{"compound": "orthorhombic MnLa2Ge3", "space_group": "Pmm2, No. 25", "method": "r²SCAN + spin-orbit coupling", "magnetic anisotropy energy density [MJ/m³]": 0.13, "magneto-crystalline anisotropy energy E_MCA [meV per magnetic atom]": 0.12, "magnetocrystalline anisotropy field μ₀H_A [T]": 1.2, "magnetic hardness parameter": 1.45, "upper limit of the energy product [kJ/m³]": 16, "magnetization due to electron spin [T]": 0.28}
{"compound": "orthorhombic ordered Pd3Te0.5Se0.5", "space_group": "Amm2, No. 38", "method": "r²SCAN", "real part of the dielectric constant at a wavelength of 633 nm": -2.9, "imaginary part of the dielectric function at 633 nm": 16}